MACE-MPA-0 (machine-learned potential) run on cubic Cr3Fe16MoRh4 in P-43m, No. 215 finished: average volume per atom = 12.1 Å³/atom